a mean-field microkinetic model on r2SCAN+rVV10//rev-vdW-DF2 (worse than guessing on published processes) run on thermal ALD of Rh on Rh(211) from RhCp(CO)2, then O2, then H2, doses: 10 Pa for 2 s then 100 Pa for 10 s then 100 Pa for 10 s, with 5 s purges (remark: this model missed its lab check; every site acts as a step edge in the model; the precursor already loosens a ligand as it lands; the model has no sink for the precursor's carbon, so any that stays limits growth; no sign that the precursor is stable; saturation is unsure, as dense layers rebuild the surface; the slab's lower magnetic state isn't used) finished: upper bound of the ALD temperature window, 50–400 °C scan = 400 °C